HISS gives MgTi2Ir3 (P4/mmm) (remark: without LO-TO splitting) a highest phonon wavenumber at q = 0 (without LO–TO splitting) of 373 cm⁻¹.

optB86b-vdW predicts that BaScMg2In2 (P-3m1) has a volume of 28.3 Å³ per atom.

r²SCAN predicts that Na₂PbI₄ (Cmmm) has a CBM effective mass of 0.48 m_e.

MS-PBEl predicts that CuAgCdSnS₄ (I4̄) has a ΔHf of -0.31 eV per atom.

r²SCAN predicts that Co₂PdSn₄ (R3̄m) (+0.75% biaxial strain parallel to (0001)) (remark: without LO-TO splitting) has a highest phonon wavenumber at q = 0 (without LO–TO splitting) of 207 cm⁻¹.

r²SCAN gives Tl2SiSe3 (P-1) a volume of 30.0 Å³ per atom.

LDA predicts that GaAl3N3P (Amm2) (remark: doubtful: it includes the strain energy of another functional's geometry) has a ΔHf of -1.15 eV per atom.

r²SCAN+D3(BJ) predicts that CoAsO₄ (C2/m) (+2.4% biaxial strain parallel to (100)) has a volume of 10.6 Å³ per atom.